CdI2-type platinum(IV) selenide, two-dimensional structure, 3 layers by LDA (VWN) (remark: doubtful) => density of states within about 0.2 eV of the Fermi level 0.175 states/eV per atom
Al2 Au1 Co1 Tl2 (space group R-3m, #166) by r²SCAN => density of states within about 0.2 eV of the Fermi level 0.542 states/eV per atom
Ru2CoNi (space group Pmmm), (110) surface, 8.4 Å film by PBEsol => density of states within about 0.2 eV of the Fermi level 1.382 states/eV per atom, spin polarisation near the Fermi level -7.26 %, largest spin moment on one atom 1.198 μB
fluorite-type cobalt disilicide (space group Fm-3m, #225), (111)-oriented surface, 9.2 Å film by PBEsol => density of states within about 0.2 eV of the Fermi level 0.657 states/eV per atom
metallic rhodium (Rh), (001)-oriented surface, 17.2 Å film by WC => density of states within about 0.2 eV of the Fermi level 1.475 states/eV per atom
Co1 Ge1 Ni1 Si1 (space group P21, #4), (100)-oriented surface, 13.7 Å film by PBEsol => density of states within about 0.2 eV of the Fermi level 0.455 states/eV per atom
Ir1 Ni1 Si2 (space group Pmn21, #31), (100)-oriented surface, 3.4 Å film by PBEsol => density of states within about 0.2 eV of the Fermi level 0.718 states/eV per atom
chromium metal (Cr), (111)-oriented film, about 11 Å thick, with Mn for the outermost Cr by WC => density of states within about 0.2 eV of the Fermi level 0.824 states/eV per atom
C1 Nb1 Ta1, (11-20)-oriented film, about 9 Å thick, with Hf for the outermost Ta by PBE => density of states within about 0.2 eV of the Fermi level 0.533 states/eV per atom
Pt3Al (space group Pm-3m), (111) surface, 6.7 Å film by PBE => density of states within about 0.2 eV of the Fermi level 0.895 states/eV per atom
Al1 Mo2 N4 W1 (space group Cm, #8), (010)-oriented surface, 7.7 Å film by r²SCAN => density of states within about 0.2 eV of the Fermi level 0.350 states/eV per atom
dhcp cobalt metal (space group P63/mmc, #194), (0001)-oriented surface, 6.0 Å film by WC => density of states within about 0.2 eV of the Fermi level 1.165 states/eV per atom, spin polarisation near the Fermi level -72.95 %, largest spin moment on one atom 1.709 μB
Co1 Cu1 Ni1 (space group P3m1, #156), (11-20)-oriented surface, 6.2 Å film by PBEsol => density of states within about 0.2 eV of the Fermi level 1.136 states/eV per atom, spin polarisation near the Fermi level -69.81 %, largest spin moment on one atom 1.910 μB
nickel monoarsenide (NiAs), (11-20)-oriented film, about 7 Å thick, with Co for the outermost Ni by PBEsol => density of states within about 0.2 eV of the Fermi level 0.543 states/eV per atom
Al1 Cu1 (space group P-6m2, #187), (11-20)-oriented surface, 5.5 Å film by r²SCAN => density of states within about 0.2 eV of the Fermi level 0.459 states/eV per atom
TiVSi4 (space group Amm2) by PBEsol => density of states within about 0.2 eV of the Fermi level 0.505 states/eV per atom
L11 NiCu (space group R-3m, #166), (10-10)-oriented surface, 3.6 Å film by PBEsol => density of states within about 0.2 eV of the Fermi level 1.484 states/eV per atom
palladium (Pd), (111)-oriented film, about 9 Å thick, with Pt for the outermost Pd by PBE => density of states within about 0.2 eV of the Fermi level 2.058 states/eV per atom
Mo1 Se3 Y1 (space group P3m1, #156), two-dimensional structure, 2 layers by PBE+D3(BJ) => density of states within about 0.2 eV of the Fermi level 0.481 states/eV per atom, spin polarisation near the Fermi level 3.63 %, largest spin moment on one atom 1.073 μB
Ge1 Ni1 Pt1 Si1 (space group P21/m, #11), (010)-oriented surface, 3.5 Å film by PBEsol => density of states within about 0.2 eV of the Fermi level 0.497 states/eV per atom
Fe2 Se1 Te1 (space group P-6m2, #187) by PBE => density of states within about 0.2 eV of the Fermi level 1.095 states/eV per atom, spin polarisation near the Fermi level -42.54 %, largest spin moment on one atom 2.236 μB
CoCuAl2 (space group P4/mmm) by r²SCAN => density of states within about 0.2 eV of the Fermi level 0.267 states/eV per atom, mean Fermi velocity 7.601 10⁵ m/s, spin polarisation near the Fermi level 9.03 %, largest spin moment on one atom 0.712 μB
CrB-type YGe, (010)-oriented surface, 21.5 Å film by PBEsol => density of states within about 0.2 eV of the Fermi level 0.516 states/eV per atom
Ag1 Al2 Co1 (space group P4/mmm, #123), (110)-oriented surface, 8.1 Å film by PBE => density of states within about 0.2 eV of the Fermi level 0.488 states/eV per atom, largest spin moment on one atom 0.001 μB
H1 Mo1 V1 (space group Cm, #8), (010)-oriented surface, 7.9 Å film by PBEsol => density of states within about 0.2 eV of the Fermi level 0.638 states/eV per atom
C1 Si2 (space group Imma, #74) by PBEsol => density of states within about 0.2 eV of the Fermi level 0.293 states/eV per atom
Nb1 P2 Ta1 (space group Pmm2, #25), (010)-oriented surface, 11.6 Å film by PBEsol => density of states within about 0.2 eV of the Fermi level 0.479 states/eV per atom
Fe1 Ni2 Pt1 (space group P-6m2, #187), (11-20)-oriented surface, 7.9 Å film by PBE => density of states within about 0.2 eV of the Fermi level 1.120 states/eV per atom, spin polarisation near the Fermi level -59.19 %, largest spin moment on one atom 3.004 μB
C54 TiGe2 (space group Fddd), (100) surface, 4.9 Å film by rev-vdW-DF2 => density of states within about 0.2 eV of the Fermi level 0.568 states/eV per atom
Be3 Mn1 (space group Pm-3m, #221), (111)-oriented surface, 5.6 Å film by LDA => density of states within about 0.2 eV of the Fermi level 0.740 states/eV per atom, largest spin moment on one atom 0.001 μB
hafnium monocarbide (HfC), (001)-oriented film, about 12 Å thick by PBEsol => density of states within about 0.2 eV of the Fermi level 0.148 states/eV per atom
Re1 S3 Te1 W1 (space group P21/m, #11), two-dimensional structure, 1 layer by rVV10 => density of states within about 0.2 eV of the Fermi level 0.450 states/eV per atom